DFT results

transition-state theory on optB88-vdW//r2SCAN+rVV10 (no better than guessing on published processes) run on bare W(110) versus amorphous SiO2 with 4.1 OH per nm², initial uptake of HfCl4 after the inhibitor benzaldehyde (100 Pa; a layer with a one-molecule gap in each cell wherever it stays), precursor at 10 Pa (remark: r2SCAN+rVV10 missed its lab check on sticking probabilities; first steps on ideal surfaces, not a film's selectivity; one patch of a glass that a learned potential made; the slab has a lower form; this approach missed its lab check on selectivity; uptake on W(110) may be too high) finished: decadic logarithm of the uptake rate ratio r(W(110))/r(SiO2) at 150 °C = 0.0, decadic logarithm of the uptake rate ratio r(W(110))/r(SiO2) at 250 °C = 0.0, decadic logarithm of the uptake rate ratio r(W(110))/r(SiO2) at 350 °C = 0.1